DFT results

AlBNP (P-6m2, no. 187), neutral P vacancy, vs. pure elements, 48 atoms/cell by DFT (LDA) (remark: doubtful: it includes the strain energy of another functional's geometry) -> formation energy 6.18 eV
TiAl₃ (C2/m, no. 12), neutral Al vacancy (next to 12 Al), supercell of 24 atoms, under titanium-rich conditions by DFT (r2SCAN) -> formation energy 0.71 eV
Al₃GaAs₄ (P-43m, no. 215), neutral Al vacancy, vs. pure elements, 32 atoms/cell by DFT (PBEsol) -> formation energy 4.03 eV
SrCu₂Ge₂ (I4/mmm, no. 139), neutral Cu vacancy, vs. pure elements, 25 atoms/cell by DFT (PBE) (remark: doubtful: it includes the strain energy of another functional's geometry) -> formation energy 0.76 eV